Computed values

bismuth dioxide (BiO2) [Pnna, no. 52], N_{O} center (2-fold site), site fraction 1/32 by HSE → computed widest DOS gap near the Fermi level E_F 1.978 eV, computed electronic gap between occupied and empty levels 1.978 eV, total spin moment m_s of the cell 1 μB, largest on-site spin moment 0.866 μB [lab value: undoped BiO2 (monoclinic, C2/c): optical gap 2.0 eV (powder, UV-Vis diffuse reflectance)]
Mg2ScTaO6 [R3], neutral O vacancy (site 2 of 2), 40-atom cell by DD-r²SCANH → computed widest DOS gap near the Fermi level E_F 3.745 eV, computed electronic gap between occupied and empty levels 3.210 eV
Ga3P2As [Cc, no. 9] by mBEEF → computed widest DOS gap near the Fermi level E_F 1.868 eV, computed electronic gap between occupied and empty levels 1.868 eV
TlSnCl3 [R3c], neutral Sn-on-Tl antisite, 30-atom cell by revM06 (remark: doubtful) → computed widest DOS gap near the Fermi level E_F 2.481 eV